With r2SCAN, we obtain for Ba2SnTiO6 [Pmm2] an E$_f$ of -2.9 eV atom⁻¹.
With revPBE, we obtain for Fe$_2$Y [P6$_3$/mmc] (remark: doubtful: it includes the strain energy of another functional's geometry) an E$_f$ of 0.0 eV atom⁻¹.
Calculations on CaCl$_2$O$_2$Ti [Pmm2] with MS2 (remark: doubtful: it includes the strain energy of another functional's geometry) yield an E$_f$ of -2.6 eV atom⁻¹.
With PBE, we obtain for NbScTi$_6$ [P-6m2] (remark: doubtful: it includes the strain energy of another functional's geometry) an E$_f$ of 0.1 eV atom⁻¹.
With r2SCAN, we obtain for Cd$_2$MgS$_4$Sn [P3m1] an E$_f$ of -0.8 eV atom⁻¹.
Calculations on In5GaAs6 [Pm] with revPBE (remark: doubtful: it includes the strain energy of another functional's geometry) yield an E$_f$ of -0.3 eV atom⁻¹.
Calculations on Fe$_2$Hf [Fd-3m] with PBEsol yield an E$_f$ of -0.4 eV atom⁻¹.
With LDA, we obtain for NbO$_8$Ti$_2$W [Cm] an E$_f$ of -3.0 eV atom⁻¹.